Calculated properties

Compound, Space group, Method, Theoretical smallest direct gap [eV]
ordered Na₀.₂₅Li₀.₇₅H₂N, I4̄, DFT (LDA), 2.665